According to r²SCAN+rVV10, the band of the bend of OH bonded to Si (mixed with the Si-O stretch of OH bonded to Si; the lower in wavenumber of 2 such; 3 modes per cell) at the reacting site after the step O-H* + Hf(OMe)4 → O-Hf(OMe)3* + MeOH on α-cristobalite SiO2(101) with 4.9 single silanols per nm² (1.6 nm² cell) (remark: such values missed their lab check in r2SCAN+rVV10; the product may have lower forms) has a harmonic vibrational frequency (intensity-weighted average) of 900 cm⁻¹.
According to rev-vdW-DF2, the band of the symmetric C-H stretch of CH3 bonded to Si (one mode per cell) at the reacting site after the step SiH3CH3(g) → SiH2CH3* + H* (at the two atoms of one dimer (bare Ge and bare Ge)) on (2×1) reconstruction of clean Ge(001) (in-plane cell area of 2.6 nm²) (remark: the product may have lower forms) has a wave number (harmonic) of 2929 cm⁻¹.
At the r²SCAN+rVV10 level, the band of the symmetric Mo-O stretch of O bonded to Ga and Mo (mixed with the Ga-O stretch of O bonded to Ga and Mo; one mode per cell) at the reacting site after the step O-H* + O-MoO2Cl* → (O)2MoO2* + HCl (earlier: MoO2Cl2 binds at O-H and loses Cl as HCl) on amorphous InGaZnO4 with 6.9 OH per nm² (1.2 nm² cell) (remark: such values missed their lab check in r2SCAN+rVV10; one small patch, and a learned potential made the glass; the product may have lower forms) shows a wave number (harmonic) of 828 cm⁻¹ and a harmonic freq. (deuterated, H → D) of 835 cm⁻¹.
According to r²SCAN, N on S's site next to Ta on Mo's site in 2H-MoS2 (space group P63/mmc) (2H polytype, at the measured lattice, charge -1, Cs symmetry, local vibrational mode: the 2nd highest of 3) has a wave number within the harmonic approximation of 591 cm⁻¹ and a harmonic wavenumber after ¹⁴N → ¹⁵N isotopic substitution at the defect N atom of 573 cm⁻¹.
According to rev-vdW-DF2, the band of the antisymmetric Si-O stretch of O bonded to C and Si (mixed with the O-C stretch of CH3 bonded to O; one mode per cell) at the reacting site after the step Si-H* + Si(nPr)(OMe)3 → Si-Si(nPr)(OMe)2* + MeOH on H-terminated Si(100)-(2×1) (one H per dimer atom) (in-plane cell area of 1.2 nm²) (remark: the product may have lower forms) has a wave number (harmonic) of 783 cm⁻¹.
At the r²SCAN level, the F-O pair (F_i–O_C) in 4H-carborundum (4H polytype, charge 0, Cs symmetry, local vibrational mode: the only one, an asymmetric Si-O-Si stretch) (remark: may depend on the cell's size and k-points) shows a wave number within the harmonic approximation of 1058 cm⁻¹ and a harmonic wavenumber after ¹⁶O → ¹⁸O isotopic substitution of the defect's oxygen of 1014 cm⁻¹.
At the HSE06 at r²SCAN's lattice level, interstitial H next to interstitial O in HfO2 (space group Pca21) (charge -1, at a 3-fold site of O, C1 symmetry, local vibrational mode: the highest of 3, mainly a stretch of O-H) (remark: rough, as the stretch pulls hard on its neighbours) shows a wave number within the harmonic approximation of 3407 cm⁻¹.
According to rev-vdW-DF2, the band of the antisymmetric deformation of CH3 bonded to C (8 modes per cell) at the reacting site after the step SiH3(NiPr2) → SiH3* + NiPr2* on clean Ru(0001) surface (in-plane cell area of 1.0 nm²) (remark: such values missed their lab check in r2SCAN+rVV10; the product may have lower forms) has a harmonic vibrational frequency (intensity-weighted average) of 1417 cm⁻¹.